Compound, Symmetry, System, Theory, Result
Cr2Ti3NbN6, P3m1, "Bi substituting for Nb, 1 in 4", r2SCAN, lattice parameter a 3.015 Å; unit-cell parameter c 14.85 Å; average distance from the dopant site to its 6 nearest neighbors 2.373 Å; change in cell volume per atom 2.350 %
Pt2AgB, "P21/m, monoclinic", -, PET-OMat-S (machine-learned potential), bulk modulus B_0 162 GPa
Ir3Rh2, "I4/mmm, tetragonal", "Cu replacing Rh, 1/10 substitution", HSEsol, electronic density of states near the Fermi level (within about 0.4 eV) 0.759 states/eV per atom
Mn5Fe5Ga2, "C2/m, monoclinic", -, PET-OMat-S (machine-learned potential), E_form -0.03 eV atom⁻¹